Simulation summary

## 2H-tungsten ditelluride, freestanding sheet, 2 ML
DFT-LDA results
ionization energy: 4.75 eV

## (010) alpha-PbO2-type germanium dioxide surface, 13.5 Å slab
PBE0@PBE results
ionization energy: 9.51 eV

## BiSb$_3$Se$_2$Te$_4$, freestanding sheet
HSE06 hybrid DFT results
ionization energy: 5.42 eV

## germanium selenide (GeSe), freestanding sheet
GGA-PBE results
ionization energy: 4.53 eV

## ZnTe, (10-10) film, about 7 Å thick, with S for the outermost Te
HSE06@PBE results
ionization energy: 6.40 eV

## (001) tetragonal gamma-lithium aluminate surface, 7.8 Å slab
HSE06@PBE results
ionization energy: 7.64 eV

## silica (SiO$_2$), (0001)-oriented slab, ~9 Å thick, outermost O replaced by Se
HSE06@PBE results
ionization energy: 7.17 eV

## (100) Fe$_2$BaP$_2$O$_8$ surface (P$\bar{1}$, triclinic), 12.1 Å slab
GGA-PBE results
ionization energy: 4.58 eV

## (11$\bar{2}$0) ordered Mg$_{0.25}$Zn$_{0.75}$S$_{0.5}$Se$_{0.5}$ surface (P3m1, trigonal), 8.0 Å slab
PBEsol+D3 results
ionization energy: 5.94 eV

## zinc selenide (ZnSe), (10$\bar{1}$0)-oriented slab, ~10 Å thick, outermost Se replaced by Te
GGA-PBE results
ionization energy: 4.79 eV

## zinc tungstate (ZnWO$_4$) (C2/c, monoclinic), freestanding sheet, 2 ML
rVV10 results
ionization energy: 7.67 eV

## (001) t-lanthanum niobate surface, 5.8 Å slab
GGA-PBEsol results
ionization energy: 6.80 eV